Simulation summary

| Compound | Space group | System | Theory | Remark | Result |
|---|---|---|---|---|---|
| zinc silicon nitride | R3m | +0.5% biaxial strain parallel to (0001) | DFT-PBE | - | strain energy 0.591 meV per atom; mean biaxial stress (tension positive) 1.896 GPa |
| AsGa3Sb2 | Imm2 | uniaxial strain ε = -0.5% along [010] | DFT-PBEsol | - | strain energy 0.191 meV per atom; uniaxial normal stress (compression negative) -0.442 GPa |
| monoclinic zirconia | P21/c | +1.6% biaxial strain parallel to (100) | PET-MAD-S 1.6 (machine-learned potential) | - | strain energy 6.834 meV per atom; mean biaxial stress (tension positive) 5.672 GPa |
| Ba2O6SnTi | P4/mmm | -1.2% biaxial strain parallel to (001) | DFT-PBEsol | - | strain energy 4.378 meV per atom; mean biaxial stress (tension positive) -4.226 GPa |
| Ge5Si | P-3m1 | -2% biaxial strain in the (0001) plane | DFT-r2SCAN | - | strain energy 12.34 meV per atom; mean biaxial stress (tension positive) -4.304 GPa |
| cubic potassium niobate | - | strained +1.5% in shear between [001] and [110] | DFT-PBE | - | strain energy 0.866 meV per atom; tangential stress 1.407 GPa |
| lead(II) oxide | - | 2D form, +2% uniaxial strain along the shortest lattice vector | DFT-PBE | - | strain energy -0.038 meV per atom; σ_2D (uniaxial, tensile positive) -0.021 N/m |
| hafnium titanate | P2/c | uniaxial strain ε = +1% along [001] | MACE-MPA-0 (machine-learned potential) | - | strain energy 0.809 meV per atom; uniaxial normal stress (compression negative) 2.281 GPa |
| zirconium disulfide | - | 2D form, +4.8% in-plane uniaxial strain perpendicular to the shortest lattice vector | DFT (LDA) | - | strain energy 20.56 meV per atom; σ_2D (uniaxial, tensile positive) 3.572 N/m |
| Ba2O6TiZr | P4/mmm | uniaxial strain ε = -1% along [001] | MACE-MPA-0 (machine-learned potential) | - | strain energy 1.105 meV per atom; uniaxial normal stress (compression negative) -2.510 GPa |
| CNTi2 | R-3m | +1.5% biaxial strain parallel to (0001) | PET-OMat-S (machine-learned potential) | - | strain energy 7.247 meV per atom; mean biaxial stress (tension positive) 7.726 GPa |
| Co3ZnF8 | P2/m | +3% uniaxial strain along [010], other dimensions held | PET-OMat-S (machine-learned potential) | - | strain energy 5.845 meV per atom; uniaxial normal stress (compression negative) 4.988 GPa |
| LaYGeI2 | R3m | +3% biaxial strain in the (0001) plane | DFT (LDA) | - | strain energy 14.12 meV per atom; mean biaxial stress (tension positive) 2.227 GPa |
| CoFePd | P3m1 | uniaxial strain ε = -1% along [0001] | MACE-MPA-0 (machine-learned potential) | - | strain energy 1.067 meV per atom; uniaxial normal stress (compression negative) -2.621 GPa |
| zirconium trichloride | P63/mcm | -2.4% biaxial strain parallel to (10-10) | DFT (LDA) | - | strain energy 6.502 meV per atom; mean biaxial stress (tension positive) -2.098 GPa |
| orthorhombic cesium lead bromide | - | (001) in-plane biaxial strain of +2.4%, no out-of-plane cell relaxation | DFT-PBE | - | strain energy 3.833 meV per atom; mean biaxial stress (tension positive) 0.585 GPa |
| GeN8Si5 | Pm | (001) in-plane biaxial strain of +1.5%, no out-of-plane cell relaxation | PET-OMAD-S (machine-learned potential) | - | strain energy 7.781 meV per atom; mean biaxial stress (tension positive) 7.490 GPa |
| Cu6GeZn | P-6m2 | uniaxial strain ε = +2% along [0001] | PET-OMAD-S (machine-learned potential) | - | strain energy 2.443 meV per atom; uniaxial normal stress (compression negative) 3.172 GPa |
| Al3As3InP | Pm | uniaxial strain ε = -1.6% along [001] | GFN1-xTB (tight binding) | - | strain energy 0.865 meV per atom; uniaxial normal stress (compression negative) -0.760 GPa |
| ReS4V | - | 2D form, +1.5% uniaxial strain along the shortest lattice vector | MACE-MPA-0 (machine-learned potential) | - | strain energy 6.228 meV per atom; σ_2D (uniaxial, tensile positive) 2.022 N/m |
| Li4InVO6 | Cm | -1% biaxial strain in the (001) plane | DFT-PBE | - | strain energy 0.691 meV per atom; mean biaxial stress (tension positive) -0.931 GPa |
| H4K2Na2S3Se | Cm | strained +4.5% in shear between [100] and [010] | PET-OMAD-S+D3(BJ) (machine-learned potential) | - | strain energy 2.888 meV per atom; tangential stress 0.950 GPa |
| HfTi4N5 | I4/m | -3% biaxial strain in the (100) plane | GFN1-xTB (tight binding) | - | strain energy 21.55 meV per atom; mean biaxial stress (tension positive) -13.76 GPa |
| MoSeTe | - | 2D form, biaxial strain ε_∥ = +1.5% | DFT-PBEsol | - | strain energy 5.428 meV per atom; mean in-plane stress (σ_xx + σ_yy)/2 (negative in compression) 1.835 N/m |
| PtNi3Si4 | Pmc21 | +2% uniaxial strain along [100], other dimensions held | DFT-PBE | doubtful | strain energy 3.451 meV per atom |
| Ti4CN3 | Cmmm | +0.8% biaxial strain in the (010) plane | GFN1-xTB (tight binding) | - | strain energy 1.864 meV per atom; mean biaxial stress (tension positive) 3.101 GPa |
| In3GaSe4 | P3m1 | +1% biaxial strain in the (10-10) plane | MACE-MPA-0+D3(BJ) (machine-learned potential) | - | strain energy 0.956 meV per atom; mean biaxial stress (tension positive) 0.518 GPa |
| AlBN2 | R3m | +1% biaxial strain parallel to (0001) | DFT-r2SCAN | - | strain energy 2.708 meV per atom; mean biaxial stress (tension positive) 5.722 GPa |
| lead iron tantalate | P4/mmm | (001) in-plane biaxial strain of +2.4%, no out-of-plane cell relaxation | DFT-PBEsol | not the ground state; doubtful | strain energy 17.58 meV per atom |
| RuIn3 | P42/mnm | -3% uniaxial strain along [001] | PET-OMAD-S (machine-learned potential) | - | strain energy 4.908 meV per atom; uniaxial normal stress (compression negative) -2.340 GPa |
| pyrochlore La2Ti2O7 | Fd-3m | +2% biaxial strain in the (001) plane | DFT-PBEsol | - | strain energy 9.614 meV per atom; mean biaxial stress (tension positive) 5.958 GPa |
| CHf2N3Zr2 | R-3m | -1.5% biaxial strain parallel to (0001) | PET-OMat-S (machine-learned potential) | - | strain energy 7.711 meV per atom; mean biaxial stress (tension positive) -6.912 GPa |